Calculated properties

We ran r2SCAN+rVV10 on the etch step H2O2(g) → H2O (near the surface, with no covalent bond to it) + O (on the site's neighbour Si and a further Si), with the surface's Si-Si and As-Si parted (the first reaction of H2O2 near the Si-Si back bond of (*Si)2(*SiH)SiH; doped with As; As in place of a subsurface Si, two bonds from the site) on (100) silicon with a 2×1 dimer reconstruction and every dimer atom singly H-terminated (simulation cell of 1.18 nm²) (remark: for very heavy doping, and the dopant's effect is uncertain by about 0.1 eV) and found that its change in the cell's outward dipole (with the products adsorbed, from the surface before the step) is -0.34 e Å.